Formula, Case, Method, Remark, Result
low-cristobalite SiO2 (101) facet terminated by single silanols at 4.9/nm², "C atom (in C16H41HfN4; bonded to 3 H and C; 2.5 Å above the adsorbate-free surface's top heavy atom) of reacted Hf(NEt2)4 (turned into C16H41HfN4 (with H from the slab, on O)), adsorption density 0.61 nm⁻²", r²SCAN ΔSCF on r²SCAN+rVV10 geometries, "its lab check passed, but had no case like this; other products may be lower", C 1s XPS binding energy referred to the vacuum level of the surface before adsorption and calibrated to a single measured peak 290.60 eV
"Ru(0001), with a quarter layer of O in hcp hollows (2×2)", "C atom (in C9H15Pt; bonded to H, 2 C and Pt; one of 4 alike) of the adsorbed product of the step Pt(MeCp)Me3 → C9H15Pt* + H* (Pt(MeCp)Me3 dissociates at a C-H bond of the ring's methyl), coverage 0.99 per nm²", PBEsol ΔSCF on r²SCAN+rVV10 geometries, "its lab check passed, but had no case like this; the product may have lower forms", "C 1s binding energy (referenced to the Fermi level, calibrated to one measured line) 284.62 eV"